DFT results

With r²SCAN with HSE06 band edges, we obtain for an iron atom occupying a tantalum lattice site (FeTa) in ferroelectric LiO3Ta (remark: a further charge may be stable; the carriers may be the host's own; a charge may not be stable; this method missed its lab check) a q_max (stable charge states) of 5 e.
Calculations on the arsenic interstitial (As_i) in orthorhombic S3Sb2 with HSE06 (remark: a lower state may be missing; a charge may not be stable; this method missed its lab check) yield a q_max (stable charge states) of 5 e.
With DD-RSH-CAM, we obtain for a cadmium atom occupying an aluminum lattice site (CdAl) in cubic ordered In0.25Al0.75P (P-43m, cubic) (chemically ordered alloy) (remark: this method missed its lab check) a q_max (stable charge states) of 1 e and a lowest stable charge state of -1 e.
Calculations on the gold interstitial (Au_i) in ordered Hf0.5Zr0.5O2 (P-1, triclinic) (chemically ordered alloy) with r²SCAN with HSE06 band edges (remark: a further charge may be stable; a lower state may be missing; the carriers may be the host's own) yield a q_max (stable charge states) of 3 e and a lowest stable charge state of -1 e.
Calculations on an iron atom occupying a magnesium lattice site (FeMg) in tetragonal ordered Mg0.5Zn0.5Se (P-4m2, tetragonal) (chemically ordered alloy) with HSE06 (remark: this method missed its lab check) yield a q_max (stable charge states) of 1 e and a lowest stable charge state of 0.00 e.
Calculations on a gadolinium atom occupying a gallium lattice site (GdGa) in monoclinic ordered Ga0.125Al0.875N (Cm, monoclinic) (chemically ordered alloy) with r²SCAN with HSE06 band edges yield a q_max (stable charge states) of 1 e and a lowest stable charge state of 0.00 e.
Calculations on an iridium atom occupying a gallium lattice site (IrGa) in tetragonal ordered Ga0.5Al0.5Sb (P-4m2, tetragonal) (chemically ordered alloy) with DD-RSH-CAM (remark: a lower state may be missing) yield a q_max (stable charge states) of 1 e.